ωB97M-V//ωB97X-D3(BJ) gives the gas-phase dissociation ZrPhCl3⁺ → ZrCl3 + Ph⁺ (remark: not checked against measurements) a reaction energy for dissociation at 0 K of 2.58 eV. ωB97M-V//ωB97X-D3(BJ) gives loss of O⁺ from gas-phase AsOF2⁺ leaving neutral AsF2 (remark: not checked against measurements) a reaction energy for dissociation at 0 K of 6.07 eV. ωB97M-V//ωB97X-D3(BJ) gives the gas-phase dissociation Mg(EtCp)2⁻ → Mg(EtCp) + EtCp⁻ (remark: not checked against measurements; the ion is at best metastable) a reaction energy for dissociation at 0 K of 1.45 eV. ωB97M-V//ωB97X-D3(BJ) gives the gas-phase dissociation SbH2(OEt)⁺ → SbH2⁺ + OEt (remark: not checked against measurements; a structure keeps a stray imaginary mode) a reaction energy for dissociation at 0 K of 2.40 eV. ωB97M-V//ωB97X-D3(BJ) gives the gas-phase dissociation MoCpCl(CO)2⁻ → MoCl(CO)2⁻ + Cp (remark: not checked against measurements) a reaction energy for dissociation at 0 K of 3.82 eV. ωB97M-V//ωB97X-D3(BJ) gives the gas-phase dissociation ZnH(OiPr)⁺ → Zn(OiPr) + H⁺ (remark: not checked against measurements) a reaction energy for dissociation at 0 K of 7.92 eV. ωB97M-V//ωB97X-D3(BJ) gives the gas-phase dissociation GeCl(OH)2⁻ → Ge(OH)2 + Cl⁻ (remark: not checked against measurements) a reaction energy for dissociation at 0 K of 1.33 eV. ωB97M-V//ωB97X-D3(BJ) predicts that the gas-phase dissociation Ir(EtCp)(C2H4)2⁺ → Ir(EtCp)(C2H4)⁺ + C2H4 (remark: not checked against measurements) has a reaction energy for dissociation at 0 K of 1.90 eV. ωB97M-V//ωB97X-D3(BJ) gives the gas-phase dissociation TaMeCl3⁺ → TaCl3⁺ + CH3 (remark: not checked against measurements) a reaction energy for dissociation at 0 K of 3.60 eV. ωB97M-V//ωB97X-D3(BJ) gives loss of Br⁺ from gas-phase InBr3(C2H4)⁺ leaving neutral InBr2(C2H4) (remark: not checked against measurements) a reaction energy for dissociation at 0 K of 5.43 eV. ωB97M-V//ωB97X-D3(BJ) predicts that the gas-phase dissociation Se(NH2)(OiPr)⁺ → Se(OiPr) + NH2⁺ (remark: not checked against measurements; the ion is at best metastable) has a reaction energy for dissociation at 0 K of 5.72 eV. ωB97M-V//ωB97X-D3(BJ) gives the dissociation of gaseous GeF2(NH2)2⁻ into GeF2(NH2) and NH2⁻ (remark: not checked against measurements) a reaction energy for dissociation at 0 K of 3.30 eV. ωB97M-V//ωB97X-D3(BJ) gives the gas-phase dissociation Ta(OMe)3⁺ → Ta(OMe)2 + OCH3⁺ (rearranged) (remark: not checked against measurements; a ground state's spin is unsure) a reaction energy for dissociation at 0 K of 6.07 eV. ωB97M-V//ωB97X-D3(BJ) gives the gas-phase dissociation SiCl2(OMe)⁺ → SiCl(OMe)⁺ + Cl (remark: not checked against measurements) a reaction energy for dissociation at 0 K of 4.57 eV. ωB97M-V//ωB97X-D3(BJ) predicts that the gas-phase dissociation TiCl4(NMe3)⁺ (in loosely held pieces) → TiCl3(NMe3) + Cl⁺ (remark: not checked against measurements) has a reaction energy for dissociation at 0 K of 7.61 eV. ωB97M-V//ωB97X-D3(BJ) predicts that O⁺ loss from the rearranged gas-phase RuO3F2⁺ ion to give RuO2F2 (remark: not checked against measurements; the double hybrid and the other functionals disagree; unsure, as CCSD(T) disagrees) has a reaction energy for dissociation at 0 K of 5.27 eV.